{"compound": "W2Mo2Te7Se", "system": "sheet", "method": "DFT-PBE", "remark": "doubtful: it includes the strain energy of another functional's geometry", "alloy formation energy referenced to the corresponding WMoTe4 and WMoSe4 sheets [meV atom⁻¹]": -5.986}